Computed values

The (010) surface of Zr2Ta3Si4 (P21/c) (6.8 Å film) was studied in vdW-DF3-opt1, where its density of electronic states g(E) within roughly 0.2 eV on either side of the Fermi level equals 0.725 states/eV per atom.
tetragonal Sn1 Ta2(101) (I4/mmm) (9.8 Å film) was studied in TM, where its density of electronic states g(E) within roughly 0.2 eV on either side of the Fermi level equals 0.943 states/eV per atom.
Within MACE-MPA-0 (machine-learned potential), orthorhombic As1 P3 Pd2 Sr1 (Imm2) (remark: doubtful: the cell and its end members may not have kept one structure) is found to have a mixing energy relative to SrPd2P4 and SrPd2As4 in the I4/mmm structure of 0.378 meV per atom.
Within hybrid DFT (HSE06), a neutral Hg vacancy (site 4 of 4) in MgHg4SeTe4 (Imm2) (30-atom cell, from the pure elements) (remark: doubtful: it includes the strain energy of another functional's geometry) is found to have an energy of formation of 2.6 eV.
hexagonal Ba1 Ni2 Si1(10-10) (P6_3/mmc) (13.9 Å film) was studied in hybrid DFT (HSE06), where its calculated band gap equals 0.0 eV.
A neutral O vacancy defect (VO) (4-fold site) in rhombohedral As2 Ni2 O8 Sr1 (R-3) (52-atom cell, from the pure elements) was studied in hybrid DFT (HSE06) (remark: doubtful: it includes the strain energy of another functional's geometry), where its energy of formation equals 1.9 eV.
Within PET-OMat-S+D3(BJ) (machine-learned potential), monoclinic S5 Se3 Sn3 Ti1 (Pm) is found to have a heat of formation of -0.6 eV atom⁻¹.
Within DFT (r2SCAN), Pd substituting for V in zircon-type LuVO4 (I41/amd) (1 in 6) is found to have a total spin magnetic moment of the cell of 1 μB and a largest atomic spin magnetic moment of 0.322 μB.
Within DFT (PBEsol), Sc3O (P6322) is found to have a lowest zone-center optical phonon frequency (negative if imaginary) of 149.1 cm⁻¹.
rhombohedral Ag1 La1 Se1 Te1(11-20) (R-3m) (7.1 Å film) was studied in HISS, where its electron affinity (EA) equals 2.8 eV.
A neutral In vacancy defect (VIn) in Heusler CeCu2In (32-atom cell) was studied in BEEF-vdW (remark: doubtful), where its total spin magnetic moment of the cell equals 5.699 μB.
Within TM, O on the B site (OB) (site 1 of 5) in monoclinic B7 Mg1 (C2/m) (1 in 56) (remark: doubtful: the moment doesn't fit the electron count, so bands are partly filled on this k-mesh) is found to have a total spin magnetic moment of the cell of 0.883 μB and a largest atomic spin magnetic moment of 0.097 μB.
Within r²SCAN-L, monoclinic Cd1 Ga2 O6 Sn1 (C2/c) is found to have a calculated smallest direct gap of 2.103 eV.
HfTaNiSi2 (C2/m) was studied in SOGGA (remark: doubtful: it includes the strain energy of another functional's geometry), where its heat of formation equals -0.9 eV atom⁻¹.
Within r²SCAN+SOC, B19 WIr(110) (10.5 Å film) is found to have a γ_surf of 3.5 J m-2.
Within PET-MAD-S 1.6 (machine-learned potential), Bi on the Te site (BiTe) (site 3 of 3) in triclinic Nb2 Se5 Te3 W2 (P1) (1 in 6) (remark: doubtful: it includes the strain energy of another functional's geometry) is found to have a substitution energy E_sub of 1.0 eV.
Within DFT (r2SCAN), monoclinic Lu1 Si4 Y3 (Cm) is found to have a heat of formation of -0.9 eV atom⁻¹.
Within hybrid DFT (HSE06), the (010) surface of BaSr4O5 (C2/m) (3.7 Å film) is found to have a valence band maximum below the vacuum level of 4.0 eV.
monoclinic As2 Ba1 O8 V1(100) (C2/m) (8.2 Å film) was studied in hybrid DFT (HSE06) (remark: doubtful: it includes the strain energy of another functional's geometry), where its γ_surf equals 0.9 J m-2.
orthorhombic Ag1 Au2 Ca2 In3 Y1 (Amm2) was studied in DFT (PBEsol), where its heat of formation equals -0.6 eV atom⁻¹.
Within DFT (PBEsol), rhombohedral Co1 Ni2 Pt2 (R3m) is found to have a density of electronic states g(E) within roughly 0.2 eV on either side of the Fermi level of 1.335 states/eV per atom, a spin polarization near EF of -64.33 %, a Voigt–Reuss–Hill shear modulus of 103.8 GPa, a Young's modulus E in the Hill approximation of 273.1 GPa, an elastic stiffness c11 of 444.8 GPa and an elastic stiffness c12 of 178.5 GPa.
Si on the Sb site (Si_Sb) in cubic Ge1 Sb1 V6 (Pm-3) (1 in 4) was studied in hybrid DFT (HSE06), where its density of electronic states g(E) within roughly 0.4 eV on either side of the Fermi level equals 0.715 states/eV per atom.
Within hybrid DFT (HSE06), a thin (100)-oriented layer of Ru2 Si2 Yb1 (about 8 Å thick, with Au for the outermost Ru) is found to have a WF of 4.2 eV.
tetragonal Ir1 Ni5 Zn4(110) (P4/mmm) (7.4 Å film) was studied in DFT (r2SCAN), where its γ_surf equals 2.1 J m-2.
Within mTASK, Bi on the Ni site (BiNi) in rhombohedral F1 H1 Ni1 O1 (R3m) (1 in 7) is found to have a total spin magnetic moment of the cell of 11 μB and a largest atomic spin magnetic moment of 1.669 μB.
Within rev-vdW-DF2, cubic Ge1 Mn1 Rh1 Ti1(110) (F-43m) (12.6 Å film) (remark: doubtful: it includes the strain energy of another functional's geometry) is found to have a γ_surf of 2.2 J m-2.
BaAgHgGa3 (P63/mmc) was studied in optB88-vdW (remark: doubtful: it includes the strain energy of another functional's geometry), where its mixing energy relative to BaAg2Ga3 and BaHg2Ga3 in the P6/mmm structure equals 7.850 meV per atom.
tetragonal Pt4 Ru1 W5 (P4/mmm) was studied in r²SCAN+SOC (remark: doubtful: it includes the strain energy of another functional's geometry), where its heat of formation equals -0.1 eV atom⁻¹.
The (110) surface of YCuP (I41md) (4.1 Å film) was studied in hybrid DFT (HSE06), where its calculated band gap equals 0.0 eV.
Ta6Mo5Co (Immm) was studied in PET-OMat-S (machine-learned potential), where its volume equals 16 A^3/atom.
Within DFT (r2SCAN), Co on the Ta site (CoTa) (site 1 of 2) in triclinic BiTaO4 (1 in 4) is found to have a total spin magnetic moment of the cell of 2 μB and a largest atomic spin magnetic moment of 1.009 μB.
Zn substituting for Al in LaScAl2 (P4/mmm) (12.5% Zn) was studied in DFT (r2SCAN), where its cell length a equals 3.576 Å, its lattice constant c equals 7.240 Å, its average bond length at the dopant site (13 nearest neighbors) equals 3.234 Å and its change in cell volume per atom equals -0.630 %.